Simulation summary

Task: estimate the DFT (r2SCAN) result for Li2Hf3Os2In2 [I4/mmm].
Answer: formation energy -0.5 eV/atom

Q: What does DFT (r2SCAN) give for the Li-Ba-Pb compound Li$_{2}$BaPb$_{3}$ [P6/mmm]?
A: The volume is 28 Å³/atom.

Q: What does DFT (PBE) give for iron hafnium telluride (FeHfTe) [F$\bar{4}$3m]?
A: The magnetic moment is 0.0 μB/atom.

Task: estimate the hybrid DFT (HSE06) result for SO3 [Pna21].
Answer: calculated least direct gap 7.35 eV

Task: estimate the r2SCAN+U result for Li2BaNiO4 [I-42m].
Answer: mass that the first step gives off as O2 5.8 %

Q: What does r2SCAN+rVV10 give for cesium titanium fluoride (Cs$_{2}$TiF$_{6}$) [P$\bar{3}$m1]?
A: The bulk modulus is 31 GPa.

Task: estimate the DFT (r2SCAN) result for LaLuS3 [Cmcm].
Answer: energy of hydrolysis to H2S -0.51 eV per H₂O

Task: estimate the DFT (r2SCAN) result for Au3P3H4 [C2/c].
Answer: volume 22 Å³/atom